[PBEsol + non-self-consistent spin-orbit coupling on rescaled r2SCAN geometries] PtAl [P2₁3], freestanding (100) thin film (t = 1.22 nm), thickness: 10 atomic layers, termination on both faces: Al/Pt cut 0.92 Å above the next Al/Pt layer, temperature: 300 K, current direction: more conductive in-plane <100> (remark: not checked against measurements): ballistic Landauer conductance per width = 4.65 G₀/nm, Sharvin conductance per unit area = 0.296 ×10¹⁵ S/m², per-area ballistic conductance ratio (G/A)/(G/A)_bulk = 1.50, σ/σ_bulk (same constant τ) = 1.41